Computed values

r2SCAN+rVV10 gives ZrW2O7 (space group P-1) a density of 8.01 g/cm³, an energy above competing phases of 45 meV/atom, a cohesive energy of 6.96 eV/atom and a states at Fermi level of 0.05 per eV per atom.
r2SCAN+rVV10 gives HfSe (space group P6$_{3}$/mmc) a density of 10.97 g/cm³, an energy above competing phases of 303 meV/atom, a cohesive energy of 5.77 eV/atom and a states at Fermi level of 0.06 per eV per atom.
r2SCAN+rVV10 gives Bi$_{2}$ZnFeTe$_{5}$ (space group P$\bar{1}$) a density of 6.66 g/cm³, an energy above competing phases of 77 meV/atom and a cohesive energy of 2.90 eV/atom.
r²SCAN predicts that Y$_{8}$Si (space group P$\bar{6}$2m) has a density of 4.41 g/cm³, an energy above competing phases of 58 meV/atom, a cohesive energy of 4.36 eV/atom and a states at Fermi level of 0.74 per eV per atom.